Within r2SCAN ΔSCF on r2SCAN+rVV10 geometries, an N atom (in C10H31N5Ta, which has no bond to the surface; bonded to 2 C and Ta; N-C 1.45 Å, N-Ta 1.99 Å; one of 3 alike) of reacted Ta(NMe2)5 (turned into C10H31N5Ta (with H from the slab, with no bond to the surface)) on Ru(0001), with a full layer of H in fcc hollows (coverage 0.99 per nm²) (remark: not checked against measurements; other products may be lower) is found to have an initial-state part of the N 1s shift (relative to N bonded to 2 C and Ta in gaseous Ta(NMe2)5, a mean over 5 such atoms, after adding the adsorbate-free surface's work function) of 3.27 eV.